DFT results

PbSiSn2 (space group R3m) by r²SCAN → volume 33 Å³/atom
AlRh2Ti (space group P4/mmm) by DFT-LDA (remark: without LO-TO splitting) → highest zone-center phonon 329 cm-1
PtS (space group P42/mmc) by MACE-MPA-0 (machine-learned potential) → lowest optical phonon at the zone centre (negative if imaginary) 89.86 cm⁻¹
R8 Ge (space group R-3) by GGA-PBE → density 5.575 g/cm³, mean distance to the nearest neighbour 2.512 Å, lattice constant a 10.02 Å, lattice constant c 5.969 Å, shortest distance from Ge to another atom 2.507 Å [experimental value: Ge (diamond, Fd-3m): density 5.32 g/cm³ (298 K)]